DFT results

amorphous In2O3, O atom (neighbours In at 2.12 Å (which has 6 O), In at 2.14 Å (6 O), In at 2.16 Å (5 O)), defect-free, quenched sample 6, 1 eV broadening, energy scale calibrated to ZnO's measured peak | LAK with a full core hole on r2SCAN geometries (remark: such values missed their lab check; a learned potential made the glass) | O K-edge absorption onset at a cross section of 0.25 Mb: 531.19 eV | absorption-weighted mean photon energy ⟨E⟩ at the O K edge from 528 to 548 eV: 537.86 eV | O K-edge XAS peak position (1st of 2 peaks): 533.1 eV | O K-edge NEXAFS peak energy (2nd peak out of 2): 538.3 eV
amorphous InGaZnO4 of low density (4.75 g/cm³), O atom (neighbours Ga at 1.95 Å (which has 4 O), In at 2.15 Å (5 O), In at 2.16 Å (5 O), In at 2.62 Å (6 O)), defect-free, quenched sample 5, 1 eV broadening, energy scale calibrated to ZnO's measured peak | LAK with a full core hole on r2SCAN geometries (remark: such values missed their lab check; a learned potential made the glass) | O K-edge absorption onset at a cross section of 0.25 Mb: 531.90 eV | absorption-weighted mean photon energy ⟨E⟩ at the O K edge from 528 to 548 eV: 538.32 eV | O K-edge XAS peak position (1st of 2 peaks): 533.5 eV | O K-edge NEXAFS peak energy (2nd peak out of 2): 539.2 eV
amorphous InGaZnO_x (In/Ga/Zn molar ratio 2/1/2), O atom (neighbours Ga at 1.86 Å (which has 4 O), In at 2.09 Å (4 O), In at 2.10 Å (6 O)), melt-quench model no. 7, without defects, 1 eV smearing, energy calibration from the experimental ZnO peak position | r2SCAN with a full core hole (remark: such values missed their lab check; a learned potential made the glass) | O K-edge absorption onset at a cross section of 0.25 Mb: 532.01 eV | absorption-weighted mean photon energy ⟨E⟩ at the O K edge from 528 to 548 eV: 538.24 eV | O K-edge XAS peak position (1st of 4 peaks): 533.5 eV | O K-edge NEXAFS peak energy (2nd peak out of 4): 535.6 eV | position of the 3rd of 4 oxygen K-edge X-ray absorption peaks: 537.8 eV | location of the 4th of 4 maxima in the O K-edge absorption cross-section: 539.9 eV
amorphous indium gallium oxide with an atomic In:Ga ratio of 1:2, O atom (neighbours Ga at 1.84 Å (which has 4 O), Ga at 1.87 Å (5 O), Ga at 1.89 Å (6 O)), melt-quench model no. 6, without defects, 1 eV smearing, energy calibration from the experimental ZnO peak position | LAK with a full core hole on r2SCAN geometries (remark: such values missed their lab check; a learned potential made the glass) | O K-edge absorption onset at a cross section of 0.25 Mb: 532.72 eV | absorption-weighted mean photon energy ⟨E⟩ at the O K edge from 528 to 548 eV: 539.51 eV | O K-edge XAS peak position (1st of 2 peaks): 534.4 eV | O K-edge NEXAFS peak energy (2nd peak out of 2): 541.9 eV
amorphous InGaZnO_x (In/Ga/Zn molar ratio 5/1/6), O atom (neighbours Ga at 1.86 Å (which has 3 O), Zn at 1.96 Å (4 O), Zn at 2.02 Å (5 O), Zn at 2.03 Å (5 O); 2.9 Å from the defect) at an O vacancy (charge 0; the missing O was bonded to 1 In, 1 Ga and 2 Zn; nearest metals Ga at 1.4 Å, Zn at 1.6 Å, Zn at 1.7 Å, In at 2.7 Å and Zn at 3.3 Å), 1 eV line broadening, absolute energy scale set by the measured peak of ZnO | LAK with a full core hole on r2SCAN geometries (remark: such values missed their lab check; a learned potential made the glass) | O K-edge absorption onset at a cross section of 0.25 Mb: 532.29 eV | absorption-weighted mean photon energy ⟨E⟩ at the O K edge from 528 to 548 eV: 538.60 eV | O K-edge XAS peak position (1st of 2 peaks): 536.2 eV | O K-edge NEXAFS peak energy (2nd peak out of 2): 537.5 eV
amorphous gallium zinc oxide with an atomic Ga:Zn ratio of 1:1, O atom (neighbours Ga at 1.83 Å (which has 4 O), Zn at 1.97 Å (4 O), Zn at 2.07 Å (4 O), Zn at 2.31 Å (4 O)), melt-quench model no. 3, without defects, 1 eV smearing, energy calibration from the experimental ZnO peak position | r2SCAN with half a core hole (remark: such values missed their lab check; a learned potential made the glass) | O K-edge absorption onset at a cross section of 0.25 Mb: 532.30 eV | absorption-weighted mean photon energy ⟨E⟩ at the O K edge from 528 to 548 eV: 538.83 eV | position of the only O K-edge absorption peak: 538.0 eV
amorphous InGaZnO_x (In/Ga/Zn molar ratio 2/1/3), O atom (neighbours Zn at 1.89 Å (which has 5 O), Ga at 1.92 Å (4 O), Zn at 1.97 Å (4 O), In at 2.45 Å (6 O); 3.93 Å from the defect) at an O vacancy (charge +2; the missing O was bonded to 2 In, 1 Ga and 1 Zn; nearest metals In at 2.2 Å, Ga at 2.3 Å, In at 2.3 Å, Zn at 2.9 Å and Zn at 3.4 Å), 1 eV line broadening, absolute energy scale set by the measured peak of ZnO | r2SCAN with half a core hole (remark: such values missed their lab check; a learned potential made the glass; includes a lasting rearrangement of the glass) | O K-edge absorption onset at a cross section of 0.25 Mb: 531.61 eV | absorption-weighted mean photon energy ⟨E⟩ at the O K edge from 528 to 548 eV: 539.04 eV | O K-edge XAS peak position (1st of 3 peaks): 533.1 eV | O K-edge NEXAFS peak energy (2nd peak out of 3): 537.4 eV | position of the 3rd of 3 oxygen K-edge X-ray absorption peaks: 543.7 eV
amorphous InGaZnO_x (In/Ga/Zn molar ratio 4/1/1), O atom (neighbours In at 2.10 Å (which has 5 O), In at 2.12 Å (6 O), In at 2.16 Å (6 O), In at 2.24 Å (6 O)), melt-quench model no. 2, without defects, 1 eV smearing, energy calibration from the experimental ZnO peak position | r2SCAN with half a core hole (remark: such values missed their lab check; a learned potential made the glass) | O K-edge absorption onset at a cross section of 0.25 Mb: 531.55 eV | absorption-weighted mean photon energy ⟨E⟩ at the O K edge from 528 to 548 eV: 538.72 eV | O K-edge XAS peak position (1st of 4 peaks): 533.4 eV | O K-edge NEXAFS peak energy (2nd peak out of 4): 536.5 eV | position of the 3rd of 4 oxygen K-edge X-ray absorption peaks: 539.3 eV | location of the 4th of 4 maxima in the O K-edge absorption cross-section: 546.4 eV